Calculations on C₁₂H₁₂O₄ (space group No. 12) (at 4.5 GPa) with HSE06+BSE yield a binding energy E_bind of the lowest momentum-direct exciton of 2.579 eV, a lowest bright exciton energy of 4.479 eV and a RI at 589 nm (incl. excitons) of 1.781.